β″-MgAl3; HSE (remark: doubtful); mean magnitude of the group velocity on the Fermi surface: 14.76 10⁵ m/s
tetragonal Au2ZnSiTe4 [I-4]; mBJ; calculated bandgap: 0.46 eV
tetragonal Mg4LaGa3 [P4/mmm]; r2SCAN+SOC; formation energy per atom: -0.39 eV/atom
orthorhombic ordered AlAs0.5Sb0.5 [Pmn2_1]; GGA-PBEsol; formation energy per atom: -0.24 eV/atom
Ta6CN2 [P-31m]; r²SCAN; cell length a: 5.326 angstrom; cell parameter along the c axis: 4.925 angstrom; calculated density: 15.45 g/cm3; mean NN distance: 2.159 angstrom
cubic MgGa3 [Pm-3m]; HSE; V/N: 18.2 A^3/atom
rhombohedral barium cyanamide [R-3m], (0001)-plane biaxial strain: +0.5%; HSE; cell length a: 4.319 angstrom; cell parameter along the c axis: 15.26 angstrom; calculated density: 3.584 g/cm3; mean NN distance: 1.627 angstrom; distance from carbon to the closest atom in its first coordination shell: 1.230 angstrom; largest C–ligand distance in the first coordination shell: 1.230 angstrom; vs observed: unstrained BaCN2 (orthorhombic, Pn21a or Pnma): density 3.11 g/cm³ (single crystal, X-ray density, X-ray diffraction)
monoclinic lead chloride [P2_1/m], (100)-plane biaxial strain: +1%; SevenNet-l3i5 (machine-learned potential); strain energy: 0.566 meV per atom; half-trace of the in-plane stress tensor (compression negative): 0.290 GPa